First-principles data

| crystal | symmetry | case | functional | remark | result |
|---|---|---|---|---|---|
| Cu3BiS4 | #215 | - | PBEsol | - | density of states within about 0.4 eV of the Fermi energy 0.582 states/eV per atom |
| GeTe2 | I-42d | (110) surface, 8.3 Å film | PBEsol | - | surface formation energy 0.3 J m-2 |
| CaMgAl | #12 | neutral aluminum-site vacancy, calculated in a cell of 36 atoms | PBEsol | - | density of states within about 0.4 eV of the Fermi energy 0.582 states/eV per atom |
| Ta5Mn4Fe(110) slab | #123 | 6.4 Å thick film | HISS | doubtful: it includes the strain energy of another functional's geometry | surface formation energy 2.5 J m-2 |
| PtCu3 | Pm-3m | (311) surface, 4.4 Å film | r2SCAN | - | avg. NN distance r_NN 2.476 Å; film thickness measured between the outermost atomic centers 3.212 Å; closest atom–atom distance 2.461 Å |
| CaZnAsH | #166 | - | HISS | - | m_e* 0.45 m₀ |
| YZrP2 | #166 | - | r2SCAN+D3(BJ) | - | density of states within about 0.4 eV of the Fermi energy 0.347 states/eV per atom |
| CuCdAlTe3(010) slab | #8 | 8.7 Å thick film | r2SCAN+D3(BJ)-ATM | - | E_vac − E_CBM 3.6 eV |
| Au4AlP10 | #160 | neutral aluminum-on-gold antisite (4-fold site), calculated in a cell of 30 atoms | PBEsol | - | density of states within about 0.4 eV of the Fermi energy 0.154 states/eV per atom |
| B5P2AsSb2(100) slab | #5 | 15.3 Å thick film | SCAN | doubtful: it includes the strain energy of another functional's geometry | surface formation energy 2.0 J m-2 |
| Pb2RuBiO6(001) slab | #14 | 16.6 Å thick film | r2SCAN+rVV10 | not the ground state; doubtful: it includes the strain energy of another functional's geometry | surface formation energy 0.7 J m-2 |
| Hf2Nb2TaTi3C8 | P1 | - | r2SCAN | - | E_f -1.0 eV atom⁻¹ |
| La2NiCuO6(11-20) slab | #148 | 10.9 Å thick film | HSE06 | - | density of states within about 0.2 eV of the Fermi energy 0.181 states/eV per atom |
| A15 Mo3Pt | - | platinum-site nickel, 1-in-8 replacement | vdW-DF-cx | doubtful: it includes the strain energy of another functional's geometry | ΔE_sub 0.6 eV |
| HfZrSeTe3 | #8 | ultrathin sheet, 1 layer thick | r2SCAN | doubtful: it includes the strain energy of another functional's geometry | E_f -1.1 eV atom⁻¹ |
| TiNiAl2 | #156 | - | PET-OMat-S (machine-learned potential) | - | VRH shear modulus G 50.32 GPa; VRH Young's modulus 131.3 GPa; C11 156.6 GPa; C12 80.22 GPa; C13 76.94 GPa; C33 240.5 GPa |